Simulation summary

Task: estimate the DFT-PBE result for an ordered Ga₀.₅Al₀.₅N(11-20) slab (space group P3m1, #156) (9.5 Å thin film).
Answer: calculated smallest direct gap 2.215 eV

Task: estimate the DFT-PBE result for a Hg-for-Sc substitution in Cu2ScGaO4 (space group P-3m1) (on 1 of 4 sublattice sites).
Answer: cell spin magnetic moment 0.998 μB and maximum local spin moment 0.086 μB

Q: What does DFT (r2SCAN) give for CdPbCs₂BrCl₅ (space group Pmmm, #47)?
A: The calculated electronic band gap is 1.66 eV.

Task: estimate the DFT-PBE result for the (110) surface of strontiofluorite (SrF₂) (10.4 Å thin film).
Answer: mean nearest-neighbor separation 2.474 Å, film thickness t from the outermost nuclear positions 8.232 Å and separation of the closest pair of atoms 2.420 Å

Task: estimate the optB88-vdW result for a freestanding sheet of ordered W₀.₅Mo₀.₅Te₂ (space group Pmmn, #59) (thickness 1 layer).
Answer: cleavage energy 0.36 J/m²

Q: What does DFT-PBEsol give for an ordered Ge₀.₄Si₀.₆(100) slab (space group C2/m, #12) (H-terminated 9.8 Å slab)?
A: The surface energy referenced to the bulk and molecular H₂ is 0.272 J/m².

Q: What does DFT (LDA) give for ordered SnS₁.₅Se₀.₅ (space group Pmn2₁, #31)?
A: The volume per atom is 22.5 Å3/atom.

Task: estimate the AM05 result for a c-Si(001) slab (H-terminated 20.5 Å slab).
Answer: valence band maximum below the vacuum level 4.72 eV